First-principles data

compound & space group & system & functional & remark & substitutional energy [eV] \\
\hline
Ca2Zn3Al & P63/mmc & Mg substituting for Zn, 1 in 18 & r2SCAN+SOC & doubtful: it includes the strain energy of another functional's geometry & 0.42 \\
cubic Ti$_{2}$Ni & Fd$\bar{3}$m & Bi$_{\mathrm{Ti}}$ defect (14-fold site), 1 in 16 & hybrid DFT (HSE06) & - & 0.38 \\
orthorhombic NiSi & Pmmn & Al$_{\mathrm{Ni}}$ defect, 1 in 16 & r2SCAN+rVV10 & doubtful: it includes the strain energy of another functional's geometry & 2.49 \\
rhombohedral InGeTe & R$\bar{3}$m & Pb$_{\mathrm{In}}$ defect, 1 in 8 & rVV10 & - & 0.81 \\